1. monoclinic CaZn₃F₈ [Cm], neutral zinc monovacancy (site 1 of 3), 36-site supercell: r2SCAN-L largest spin moment on one atom 0.126 μB
2. delafossite ScCuO₂ [R3̄m], substitutional titanium on the scandium site, on 1 of 13 sublattice sites: r2SCAN (remark: doubtful: the run may have ended in a false, metastable or unconverged electronic or spin state) largest spin moment on one atom 0.701 μB